{"formula": "rhombohedral yttrium oxyfluoride", "case": "Fe_Y", "xc": "DFT-r2SCAN", "Bader charge on Fe for defect charge state q = +3 [e]": 1.92, "Bader charge on Fe for defect charge state q = +2 [e]": 1.89, "Bader charge on Fe for defect charge state q = +1 [e]": 1.84, "Bader charge on Fe for defect charge state q = 0 [e]": 1.78, "Bader charge on Fe for defect charge state q = -1 [e]": 1.40, "Bader charge on Fe for defect charge state q = -2 [e]": 0.84}
{"formula": "rhombohedral perovskite lanthanum aluminate", "case": "Fe_Al", "xc": "DFT-r2SCAN", "Bader charge on Fe for defect charge state q = +2 [e]": 1.98, "Bader charge on Fe for defect charge state q = 0 [e]": 1.86, "Bader charge on Fe for defect charge state q = -1 [e]": 1.44}